Simulation summary

Within DFT-HSE06, Cs₃Sr₂SnBr₉ (P3̄m1) is found to have a calculated minimum direct band gap of 4.24 eV, a calculated Eg^SOC of 4.00 eV and a calculated lowest direct energy gap with spin–orbit effects of 4.13 eV. KSn₂(AsO₄)₃ (R3̄c) was studied in DFT-r2SCAN, where its calculated minimum direct band gap equals 3.00 eV and its calculated Eg^SOC equals 3.00 eV. C₈H₆N₂O₂ (P1̄) was studied in DFT-HSE06, where its calculated minimum direct band gap equals 2.81 eV and its calculated Eg^SOC equals 2.81 eV. Within DFT-HSE06, Rb2BaPt2(CN)8 (P4/mmm) is found to have a calculated minimum direct band gap of 2.78 eV, a calculated Eg^SOC of 2.61 eV and a calculated lowest direct energy gap with spin–orbit effects of 2.61 eV. Within DFT-HSE06, lead diselenite (P2₁/c) is found to have a calculated minimum direct band gap of 4.59 eV, a calculated Eg^SOC of 4.39 eV and a calculated lowest direct energy gap with spin–orbit effects of 4.44 eV. Within DFT-HSE06, PtGaS (P2₁) is found to have a calculated minimum direct band gap of 0.69 eV, a calculated Eg^SOC of 0.60 eV and a calculated lowest direct energy gap with spin–orbit effects of 0.64 eV. Ba2CeAg2Se5 (C2/m) was studied in r²SCAN+rVV10, where its calculated minimum direct band gap equals 0.46 eV. Na₂BeGeAs₂ (P3m1) was studied in DFT-HSE06, where its calculated minimum direct band gap equals 1.76 eV and its calculated Eg^SOC equals 1.52 eV.